DFT results

Task: estimate the r²SCAN+SOC result for ScCsFr₂F₆ [I4/m] (remark: doubtful: the cell and its end members may not have kept one structure).
Answer: mixing enthalpy with respect to I4/m Fr₃ScF₆ and I4/m Cs₃ScF₆ -7.904 meV/atom

Task: estimate the HSE06 result for FrCs2ScF6 [I4/m] (remark: doubtful: it includes the strain energy of another functional's geometry).
Answer: mixing enthalpy with respect to I4/m Fr₃ScF₆ and I4/m Cs₃ScF₆ 6.763 meV/atom